Calculated properties

r2SCANh gives BaSnZrTiO6 in P4mm a calculated band gap of 2.17 eV.
HSE06+D3(BJ) gives Sn3S4Te2 in P3m1 (+2% biaxial strain in the (0001) plane, other dimensions held) a calculated band gap of 0.00 eV.
optB88-vdW predicts that BaBi2Ga2O7 in R32 (on the lattice of BaBi2Al2O7) has a calculated band gap of 3.22 eV.
HSE06 predicts that TaMo in Fd-3m (with the lattice vectors of WMo) has a calculated band gap of 0.00 eV.